{"compound": "O vacancy near the interface of m-HfO2(001) on a-SiO2", "system": "1.5 Å inside the m-HfO2 layer, measured from interface 1", "method": "r²SCAN", "remark": "one site in one model; a metastable level in HSE06; the defect moves or rebonds away from this site; its rebonding leaves an atom further out short of a bond; the same calculation in HSE06 missed its lab check", "transition level above valence band of monoclinic HfO2 (+1/0) [eV]": 2.97}